First-principles data

Formula; Symmetry; System; Method; Remark; Result
Al₂GaN₄Sc; Pmm2, no. 25; -; PBEsol on HSE06 bands + spin-orbit coupling; -; "directionally averaged electron mobility at room temperature 382.3 cm² V⁻¹ s⁻¹; mean electron mobility in the plane of strain at room temperature 385.6 cm² V⁻¹ s⁻¹; 300 K electron mobility, perpendicular to the plane of strain 375.8 cm² V⁻¹ s⁻¹; direction-averaged hole drift mobility at room temperature 29.87 cm² V⁻¹ s⁻¹; hole mobility at room temperature averaged over directions in the strained plane 39.12 cm² V⁻¹ s⁻¹; hole mobility μ⊥ at room temperature (perpendicular to the strain plane) 11.38 cm² V⁻¹ s⁻¹"
As5P3; P3m1; +2% uniaxial strain along [11-20]; r2SCAN+D3(BJ); -; "cell length a 6.958 Å; length of lattice vector c 4.415 Å; ρ_calc 4.144 g/cm3; mean nearest-neighbor separation 2.382 Å; shortest As nearest-neighbour distance 2.362 Å; first-shell As bond distance (max.) 2.483 Å"
As₃BiCd₂Ge₂; C2, no. 5; -; DFT-r2SCAN; -; formation enthalpy -0.06 eV/atom
Ni₂PdPtV₂; Pmm2, no. 25; biaxial ε∥ = -0.5%, (100) plane; CHGNet 0.3.0 (machine-learned potential); without LO-TO splitting; top zone-centre optical mode 208 1/cm
SrPbWMoO8; I-4; on the lattice of BaSrWMoO8; DFT-r2SCAN; without LO-TO splitting; top zone-centre optical mode 916 1/cm
MgPPt₅; P4/mmm, no. 123; -; DFT-r2SCAN; -; "cell length a 3.908 Å; length of lattice vector c 6.963 Å; ρ_calc 16.09 g/cm3; mean nearest-neighbor separation 2.527 Å"
AsIn₄NP₂; Pmm2, no. 25; -; DFT-PBEsol; -; bulk modulus B 73 GPa
CrNY₂; R3̄m, no. 166; +3% biaxial strain in (0001), no Poisson relaxation; DFT-r2SCAN; -; magnetic moment 0.78 μ_B/atom
AuCoO₂; R3̄m, no. 166; -; DFT-r2SCAN; -; mean atomic volume 10.9 A^3/atom
AgCr₂O₈Sc; I4̄m2, no. 119; under 2.5 GPa; DFT-HSE06; -; "cell length a 6.973 Å; length of lattice vector c 6.022 Å; ρ_calc 4.365 g/cm3; mean nearest-neighbor separation 1.733 Å; shortest Ag nearest-neighbour distance 2.296 Å; first-shell Ag bond distance (max.) 2.519 Å"
Au₂GaMn; Fm3̄m, no. 225; -1.2% [110] uniaxial strain; HISS; -; "density of states within about 0.2 eV of the Fermi energy 0.246 states/eV per atom; spin polarization P close to the Fermi level -15.07 %; maximum local spin moment 4.569 μB"
Bi₂O₆PdSr; R3, no. 146; -; SevenNet-l3i5 (machine-learned potential); doubtful: the cell is unstable against strain in DFT; "elastic modulus C44 32.39 GPa; Poisson's ratio νH in the Hill approximation 0.410; aggregate compressional wave velocity VP 4.103 km/s; shear sound speed (polycrystalline) 1.605 km/s; Debye temperature ΘD from the average sound velocity 216.5 K"
LaLuO₂; R3̄m, no. 166; -; DFT-r2SCAN; -; formation enthalpy -3.13 eV/atom
CGe₂SiSn₄; Amm2, no. 38; -; DFT-PBEsol; -; bulk modulus B 60 GPa
IrNi₂PdSi₂; P4mm, no. 99; -; SevenNet-l3i5 (machine-learned potential); -; bulk modulus B 251 GPa
ZnPb4SSe4; Imm2; -; DFT-r2SCAN; -; "ρ_calc 7.636 g/cm3; mean nearest-neighbor separation 2.861 Å; cell length a 4.138 Å; b 6.057 Å; length of lattice vector c 21.55 Å; mean distance d_avg of the 4 nearest atoms from the Pb site 2.998 Å"
AlGa₂InSb₄; R3m, no. 160; -; DFT-HSE06; -; calculated E_gap 0.55 eV
Al₂IrRh; Fm3̄m, no. 225; -; DFT-HSE06; -; "density of states within about 0.2 eV of the Fermi energy 0.201 states/eV per atom; Fermi velocity averaged over the Fermi surface 6.288 10⁵ m/s"
MnNb₂; I4/mmm, no. 139; -; PET-OMat-S (machine-learned potential); -; bulk modulus B 183 GPa
IrRu₃; P6₃/mmc, no. 194; -; LDA (VWN); doubtful; density of states within about 0.2 eV of the Fermi energy 0.853 states/eV per atom
Al₂BaCdSi; Imm2, no. 44; -; DFT-r2SCAN; -; room-temperature resistivity 37.7 micro-ohm cm
Ni3Ga2Zn; P-3m1; -; SCAN; -; density of states within about 0.2 eV of the Fermi energy 0.483 states/eV per atom
MgY2HfO6; R3; -; DFT-PBEsol; -; me* 0.54 mₑ
Cd₄Hg₂SeTe₅; P3m1, no. 156; -; MACE-MPA-0 (machine-learned potential); -; frequency of the lowest Γ-point optical mode (negative values denote imaginary frequencies) 15.70 1/cm